Calculations on a Zn atom (bonded to 4 O at 1.92 to 2.08 Å) in amorphous ternary oxide containing gallium and zinc in a mole ratio of 1 to 1 (defect-free, melt-quenched sample 4) with LAK on r2SCAN geometries (remark: such values missed their lab check; a learned potential made the glass) yield a ⁶⁷Zn quadrupole coupling constant (C_Q) of 23.5 MHz. Calculations on a Zn atom (bonded to 3 O; to 4 O without the defect; 2.50 Å from the defect) at an O vacancy holding two H (charge +2; as one H on metal and a hydroxyl; the missing O was bonded to 2 In and 2 Zn; nearest metals Zn at 2.2 Å, In at 2.2 Å, Zn at 2.3 Å, In at 2.6 Å and In at 2.9 Å) in amorphous ternary oxide containing indium and zinc in a mole ratio of 2 to 1 with LAK on r2SCAN geometries (remark: such values missed their lab check; a learned potential made the glass; includes a lasting rearrangement of the glass) yield a ⁶⁷Zn quadrupole coupling constant (C_Q) of 45.7 MHz. Calculations on a Zn atom (bonded to 5 O at 1.98 to 2.35 Å) in amorphous mixed oxide of indium, gallium and zinc in the atomic proportions 1:3:6 (defect-free, melt-quenched sample 5) with r2SCAN with semicore states (remark: such values missed their lab check; a learned potential made the glass) yield a ⁶⁷Zn quadrupole coupling constant (C_Q) of 34.7 MHz. With HSE06 on r2SCAN geometries, we obtain for a Zn atom (bonded to 4 O; 3.74 Å from the defect) (the lower in coupling of 2 such) at interstitial H (charge -1; as a hydroxyl; nearest metals Zn at 2.5 Å, Zn at 2.6 Å, Ga at 2.7 Å, In at 2.7 Å and In at 2.8 Å) in amorphous mixed oxide of indium, gallium and zinc in the atomic proportions 5:1:6 (remark: such values missed their lab check; a learned potential made the glass; it may ionize in a larger cell; metals trap two of the electrons, and in HSE06 such forms are almost never as stable as charge +1; includes a lasting rearrangement of the glass; the sign means little, as η is near 1) a ⁶⁷Zn quadrupole coupling constant (C_Q) of 25.1 MHz. With LAK on r2SCAN geometries, we obtain for a Zn atom (bonded to 4 O; 3.22 Å from the defect) at an O vacancy holding one H (charge -1; as H on metal; the missing O was bonded to 1 In and 3 Zn; nearest metals Zn at 1.8 Å, Zn at 2.0 Å, Zn at 2.2 Å, In at 2.7 Å and Zn at 3.0 Å) in amorphous ternary oxide containing indium and zinc in a mole ratio of 1 to 5 (remark: such values missed their lab check; a learned potential made the glass; it may ionize in a larger cell; metals trap two of the electrons, and in HSE06 such forms are almost never as stable as charge +1; includes a lasting rearrangement of the glass) a ⁶⁷Zn quadrupole coupling constant (C_Q) of 18.7 MHz. Calculations on a Zn atom (bonded to 5 O at 1.96 to 2.33 Å) in amorphous In-Ga-Zn oxide (In:Ga:Zn = 1:2:1) (defect-free, quenched sample 6) with LAK on r2SCAN geometries (remark: such values missed their lab check; a learned potential made the glass) yield a ⁶⁷Zn quadrupole coupling constant (C_Q) of 9.9 MHz. Calculations on a Zn atom (bonded to 4 O; 2.88 Å from the defect) at an O vacancy holding two H (charge 0; as two H on metals; the missing O was bonded to 1 In and 3 Zn; nearest metals Zn at 1.9 Å, Zn at 2.0 Å, In at 2.1 Å, Zn at 2.7 Å and Zn at 2.9 Å) in amorphous ternary oxide containing indium and zinc in a mole ratio of 1 to 2 with LAK on r2SCAN geometries (remark: such values missed their lab check; a learned potential made the glass) yield a ⁶⁷Zn quadrupole coupling constant (C_Q) of 46.3 MHz. Calculations on a Zn atom (bonded to 4 O and 1 H; to 5 O without the defect; 1.80 Å from the defect) at interstitial H (charge -1; as H on metal; nearest metals Zn at 1.7 Å, Zn at 1.8 Å, Zn at 2.9 Å, Zn at 3.0 Å and Ga at 3.1 Å) in amorphous ternary oxide containing gallium and zinc in a mole ratio of 1 to 5 with r²SCAN (remark: such values missed their lab check; a learned potential made the glass; usually not the lowest form at this charge) yield a ⁶⁷Zn quadrupole coupling constant (C_Q) of -22.4 MHz and an electric-field-gradient (EFG) asymmetry η of 0.33.